Crystal; Space group; System; Functional; Remark; Result
MgSn3O4; -; neutral Mg vacancy in a sheet, 32-atom cell; SCAN+rVV10; -; "net spin moment of the cell 2 μB; largest spin moment on one atom 0.288 μB"
ordered Ge0.5Si0.5O2; I-4; gallium incorporated on the germanium sublattice (GaGe), substituted fraction x = 1/5; PBEsol; -; "net spin moment of the cell 1 μB; largest spin moment on one atom 0.135 μB"
inverse Heusler CoMn2Sb; -; neutral vacant antimony site (VSb), calculated in a cell of 32 atoms; optPBE-vdW; doubtful; net spin moment of the cell 45.85 μB
PtSn3S7Se; Cm; nitrogen incorporated on the sulfur sublattice (NS) (site 4 of 5), substituted fraction x = 1/14; PBEsol; -; "net spin moment of the cell 1 μB; largest spin moment on one atom 0.571 μB"
NbScMg2O6; R3; phosphorus incorporated on the oxygen sublattice (PO) (site 1 of 2), substituted fraction x = 1/24; MS0; -; "net spin moment of the cell 1 μB; largest spin moment on one atom 0.337 μB"
Sr2OTe; Cmcm; bromine incorporated on the tellurium sublattice (BrTe), substituted fraction x = 1/8; HSE06; doubtful; "net spin moment of the cell 0.000 μB; largest spin moment on one atom 0.000 μB"
alpha-Al2O3; R-3c; Au substituting for Al, 1 in 16; PBEsol+SOC; -; "net spin moment of the cell 1.963 μB; largest spin moment on one atom 0.850 μB; largest orbital moment on one atom, in size 0.277 μB"
Cu2SiS3; Fdd2; iodine incorporated on the sulfur sublattice (IS) (site 3 of 3), substituted fraction x = 1/12; r2SCAN; -; "net spin moment of the cell 1 μB; largest spin moment on one atom 0.161 μB"
In6N5As; P3m1; neutral vacant indium site (VIn) (site 6 of 6), calculated in a cell of 36 atoms; TPSS; doubtful: the moment doesn't fit the electron count, so bands are partly filled on this k-mesh; "net spin moment of the cell 1.399 μB; largest spin moment on one atom 0.350 μB"
4M-YSeF; -; phosphorus incorporated on the selenium sublattice (PSe) (site 1 of 4), x_P = 12.5%; r2SCAN; doubtful: the moment doesn't fit the electron count, so bands are partly filled on this k-mesh; "net spin moment of the cell 0.600 μB; largest spin moment on one atom 0.347 μB"
Fe2Ba3O5Te; P4/mmm; phosphorus incorporated on the oxygen sublattice (PO) (site 2 of 2), substituted fraction x = 1/15; r2SCAN; not the ground state; "net spin moment of the cell 28.55 μB; largest spin moment on one atom 3.890 μB"
rhombohedral NbLiO3; R3c; cadmium incorporated on the niobium sublattice (CdNb), substituted fraction x = 1/8; PBEsol; -; "net spin moment of the cell 1 μB; largest spin moment on one atom 0.167 μB"
ordered W0.25Mo0.75; Fm-3m; iron incorporated on the molybdenum sublattice (FeMo) (next to 4 Mo and 4 W), x_Fe = 4.17%; HSE06; doubtful: the k-mesh, or the interpolation on it, may be too coarse; net spin moment of the cell 2 μB
Ga3In4Sb7; R3; neutral vacant antimony site (VSb) (site 1 of 3), calculated in a cell of 28 atoms; MS-PBEl; doubtful; "net spin moment of the cell 0.236 μB; largest spin moment on one atom 0.030 μB"
Cd2SnBr6; C2/m; neutral Br vacancy (next to 1 Cd and 2 Sn), 36-atom cell; LDA; -; "net spin moment of the cell 1 μB; largest spin moment on one atom 0.293 μB"
LiFeW2O8; C2/c; neutral W vacancy, 48-atom cell; PBEsol; not the ground state; "net spin moment of the cell 14 μB; largest spin moment on one atom 2.883 μB"
ZnLiCl3; -; neutral vacant chlorine site (VCl) (2-fold site) in a sheet, calculated in a cell of 40 atoms; PBEsol; -; "net spin moment of the cell 1 μB; largest spin moment on one atom 0.103 μB"
alpha-PbCl2-type MnF2; -; neutral lithium interstitial (Li_i), calculated in a cell of 24 atoms; BLYP; not the ground state; "net spin moment of the cell 39 μB; largest spin moment on one atom 4.624 μB"
Ta2Zn3O8; C2/c; lanthanum incorporated on the tantalum sublattice (LaTa), substituted fraction x = 1/4; PBEsol; -; "net spin moment of the cell 2 μB; largest spin moment on one atom 0.380 μB"
AlGa2PSb2; I-4m2; neutral antisite gallium on the antimony sublattice (GaSb), calculated in a cell of 30 atoms; r2SCAN; -; "net spin moment of the cell 0.075 μB; largest spin moment on one atom 0.011 μB"
KAgZrF6; P312; neutral H interstitial, 27-atom cell; r2SCAN; -; "net spin moment of the cell 1 μB; largest spin moment on one atom 0.169 μB"
ordered Cd0.5Zn0.5S0.75Se0.25; Fmm2; arsenic incorporated on the sulfur sublattice (AsS) (site 2 of 2), substituted fraction x = 1/12; r2SCAN+D3(BJ)-ATM; -; "net spin moment of the cell 1 μB; largest spin moment on one atom 0.327 μB"
Al6P4AsSb; Pm; neutral vacant arsenic site (VAs), calculated in a cell of 48 atoms; SCAN+rVV10; -; "net spin moment of the cell 1 μB; largest spin moment on one atom 0.132 μB"
PdCs3H5; P4/mbm; neutral vacant palladium site (VPd), calculated in a cell of 36 atoms; PBEsol; doubtful; "net spin moment of the cell 0.108 μB; largest spin moment on one atom 0.004 μB"